| crystal | symmetry | system | functional | result |
|---|---|---|---|---|
| Mg2GaGe | P21/m, no. 11 | neutral native Ga interstitial, 32-atom cell | LDA | N(E) within ~0.4 eV of EF 0.295 states/eV per atom |
| Sc5Te3 | P63/mcm | Zr substituting for Sc (5-fold site), 1 in 20 | SG4 | N(E) within ~0.4 eV of EF 0.908 states/eV per atom |
| TaNbPt6 | Pmm2 | - | N12 | N(E) within ~0.4 eV of EF 0.571 states/eV per atom |
| BaCu3In | I4mm | - | PBEsol | N(E) within ~0.4 eV of EF 0.477 states/eV per atom |
| RhNi3Se8 | P-3m1 | - | optB86b-vdW | N(E) within ~0.4 eV of EF 0.440 states/eV per atom |
| AlB2-type manganese diboride | - | Cd substituting for Mn, 1 in 8 | rVV10 | N(E) within ~0.4 eV of EF 0.350 states/eV per atom; spin polarization ratio near the Fermi energy 17.05 %; total spin magnetic moment of the cell 3.441 μB; largest on-site spin moment 2.698 μB |
| Co2CuAl3 | P4/mmm, no. 123 | Ni substituting for Cu, 1 in 4 | BLYP | N(E) within ~0.4 eV of EF 0.429 states/eV per atom |
| TiV5Pd3 | Fmm2, no. 42 | - | r2SCAN | N(E) within ~0.4 eV of EF 1.370 states/eV per atom; E_mix (ref. Ti2Pd and V2Pd, both I4/mmm) 9.978 meV atom⁻¹ |